DFT results

van der Waals heterostructure of monolayer GaS on polar monolayer Ga₂Te₃ (α-In₂Se₃ structure), 2×2 overlayer on a (√3×√3)R30° polar substrate strained to fit, tetrahedral side up, substrate P↑ (toward GaS) | optB86b-vdW (remark: not checked against measurements) | CBM of GaS relative to the CBM of the polar layer: 0.460 eV | lowest conduction-band energy of GaS referred to the vacuum on the polar-layer side of the heterostructure: -4.627 eV